Calculated properties

r2SCAN meta-GGA run on LaMgAu2Ga in I-4m2 (remark: elastically unstable) finished: elastic constant C11 = 84.6 GPa, elastic constant C12 = 93.9 GPa, elastic constant C13 = 75.7 GPa, elastic constant C33 = 108 GPa, elastic constant C44 = 33.3 GPa, elastic constant C66 = 23.0 GPa
r2SCAN meta-GGA run on promethium oxide in C2/m finished: elastic constant C46 = 5.4 GPa
r2SCAN meta-GGA run on Ba2LaPd9 in R-3m finished: elastic constant C11 = 156 GPa, elastic constant C12 = 97.9 GPa, elastic constant C13 = 67.3 GPa, elastic constant C33 = 152 GPa, elastic constant C44 = 29.4 GPa, elastic constant C14 = 5.1 GPa
r2SCAN+U run on Mg3Cr2Si3O12 garnet finished: elastic constant C11 = 279 GPa, elastic constant C12 = 106 GPa, elastic constant C44 = 58.8 GPa
r2SCAN meta-GGA run on Mg2CoGe in P6_3/mmc finished: elastic constant C11 = 205 GPa, elastic constant C12 = 84.0 GPa, elastic constant C13 = 39.0 GPa, elastic constant C33 = 94.5 GPa, elastic constant C44 = 69.6 GPa
r2SCAN meta-GGA run on ZrCo2Zn in Fm-3m finished: elastic constant C11 = 201 GPa, elastic constant C12 = 95.1 GPa, elastic constant C44 = 82.0 GPa
r2SCAN meta-GGA run on Mg2HfIr3 in Cmmm finished: elastic constant C44 = 106 GPa, elastic constant C55 = 104 GPa, elastic constant C66 = 75.2 GPa
r2SCAN meta-GGA run on La2Y3Ir2 in C2/m finished: elastic constant C46 = -1.8 GPa